Q: What does r2SCAN+rVV10 give for Gd5CoSb2 in Pnma?
A: The enthalpy of formation is -0.80 eV per atom.